- (001)-oriented monoclinic Sr2ScNbO6 surface (space group P21/c, no. 14), outermost layer Sr2O2, subsurface 2 O, from the bulk band edges: DFT (r2SCAN) CBM depth below vacuum 0.8 eV
- (110)-oriented chalcopyrite AgInSe2 surface (space group I-42d, no. 122), outermost layer AgInSe2, subsurface AgInSe2, from the bulk band edges: r2SCAN+rVV10 CBM depth below vacuum 5.2 eV
- (100)-oriented orthorhombic MgHg2S3 surface (space group Imm2, no. 44), outermost layer MgHg2S3, subsurface MgHg2S3, from the bulk band edges: r2SCAN+rVV10 CBM depth below vacuum 5.1 eV
- ScSbTe3 (space group Pnma), (001) surface, ending in Te over Sb, from the bulk band edges: r2SCAN+rVV10 CBM depth below vacuum 4.2 eV
- (010)-oriented monoclinic Hg2ZnTe3 surface (space group Cc, no. 9), outermost layer HgTe, subsurface HgTe, from the bulk band edges: r2SCAN+rVV10 CBM depth below vacuum 4.9 eV
- (001)-oriented monoclinic Hf3N4 surface (space group C2/m, no. 12), outermost layer N, subsurface Hf, from the bulk band edges: hybrid DFT (HSE06) CBM depth below vacuum 3.9 eV
- (010)-oriented orthorhombic ordered CdTe0.25Se0.75 surface (space group Pmm2, no. 25), outermost layer CdSe, subsurface CdSe and CdSe, from the bulk band edges: hybrid DFT (HSE06) CBM depth below vacuum 4.6 eV
- (110)-oriented B20 RuSi surface, outermost layer Si, subsurface RuSi, from the bulk band edges: hybrid DFT (HSE06) CBM depth below vacuum 4.5 eV